Simulation summary

| Compound | Symmetry | System | Method | Cell parameter a [Å] | Lattice constant c [Å] | Crystallographic density Dx [g/cc] | Mean nearest-neighbor separation [Å] | min. Ge–1NN distance [Å] | Largest Ge–ligand distance in the first coordination shell [Å] | lab value |
|---|---|---|---|---|---|---|---|---|---|---|
| α-germanium telluride | R3m, No. 160 | (0001) plane strained biaxially by +1% | r2SCAN meta-GGA | 4.229 | 10.91 | 5.900 | 2.829 | 2.829 | 3.293 | unstrained GeTe (rhombohedral, R3m): density 6.19 g/cm³; unstrained GeTe (rhombohedrally distorted NaCl type, R3m): a = 4.19, c = 10.6 Å |